DFT results

r2SCAN+D3(BJ)-ATM run on tetragonal C1 Ce1 Mo2 Si2 [P4/mmm, no. 123], substitutional arsenic impurity at the silicon site (AsSi), 1-in-8 replacement finished: density of states within about 0.4 eV of the Fermi level = 1.221 states/eV per atom
DFT-PBEsol run on SrRhAs [P63/mmc] finished: density of states within about 0.4 eV of the Fermi level = 0.765 states/eV per atom
rVV10 run on tetragonal Cr1 Nb2 [I4/mmm, no. 139] finished: density of states within about 0.4 eV of the Fermi level = 1.109 states/eV per atom
DFT-HSE06 run on orthorhombic Ag2 Al1 Au6 [Immm, no. 71] finished: density of states within about 0.4 eV of the Fermi level = 0.260 states/eV per atom
HISS run on La8GeSe7 [I4/mmm], S substituting for Se (site 2 of 2), 1 in 14 finished: density of states within about 0.4 eV of the Fermi level = 0.410 states/eV per atom
DFT-PBEsol run on Sc5Se4S [I4/m], Te substituting for Se, 1 in 12 finished: density of states within about 0.4 eV of the Fermi level = 0.516 states/eV per atom
HSE12s run on hexagonal Ga1 N1 Ti2 [P6_3/mmc, no. 194] finished: density of states within about 0.4 eV of the Fermi level = 0.320 states/eV per atom
DFT-HSE06 run on Mg3Pd2Ag3 [P-62m] finished: density of states within about 0.4 eV of the Fermi level = 0.276 states/eV per atom